DFT results

* rhombohedral KIO3 [R3m]: r2SCAN electronic contribution to the dielectric constant from r2SCAN 3.41
* Pb2MgTeO6 [R3, #146]: r2SCAN electronic contribution to the dielectric constant from r2SCAN 5.01
* Ta3SI7 [P63mc, #186]: r2SCAN electronic contribution to the dielectric constant from r2SCAN 7.60
* AcCuMgS3 [Cmcm, #63]: r2SCAN electronic contribution to the dielectric constant from r2SCAN 6.75
* diopside (calcium magnesium disilicate): r2SCAN electronic contribution to the dielectric constant from r2SCAN 2.85
* ThHfTi2O8 [I-4, #82]: r2SCAN electronic contribution to the dielectric constant from r2SCAN 5.10
* Rb2CdCl4 [I4/mmm]: r2SCAN electronic contribution to the dielectric constant from r2SCAN 2.67
* dirubidium oxide [P21/c, #14]: r2SCAN electronic contribution to the dielectric constant from r2SCAN 3.30
* KInS2 [R-3m]: r2SCAN electronic contribution to the dielectric constant from r2SCAN 5.02
* LiTl2AlF6 [Fm-3m, #225]: r2SCAN electronic contribution to the dielectric constant from r2SCAN 3.00
* LaSiBO5 [P31, #144]: r2SCAN electronic contribution to the dielectric constant from r2SCAN 3.27
* MgTi2O2(AsO4)2 [P21/c]: r2SCAN electronic contribution to the dielectric constant from r2SCAN 3.73
* K3BP2 [C2/c, #15]: r2SCAN electronic contribution to the dielectric constant from r2SCAN 4.05
* Ba2IrH5 [Cc, #9]: r2SCAN electronic contribution to the dielectric constant from r2SCAN 6.72
* cubic cesium trichlorostannate: r2SCAN electronic contribution to the dielectric constant from r2SCAN 5.20
* CaSn(BO3)2 [P-31c, #163]: r2SCAN electronic contribution to the dielectric constant from r2SCAN 3.09
* Hf4Ta2O13 [C2, #5]: r2SCAN electronic contribution to the dielectric constant from r2SCAN 5.12
* Ba2PdH4 [Pnma]: r2SCAN electronic contribution to the dielectric constant from r2SCAN 6.59
* Rb2Sr(O2)2 [Ibam]: r2SCAN electronic contribution to the dielectric constant from r2SCAN 2.53
* LiSnF3 [R3m, #160]: r2SCAN electronic contribution to the dielectric constant from r2SCAN 2.99
* CsLuO2 [P63/mmc, #194]: r2SCAN electronic contribution to the dielectric constant from r2SCAN 3.93
* MgAl2O(BO3)2 [R-3c]: r2SCAN electronic contribution to the dielectric constant from r2SCAN 2.42
* Ba3Ge2O4Te3 [R3m]: r2SCAN electronic contribution to the dielectric constant from r2SCAN 4.87
* lithium tetrafluoroberyllate [I-42d, #122]: r2SCAN electronic contribution to the dielectric constant from r2SCAN 1.85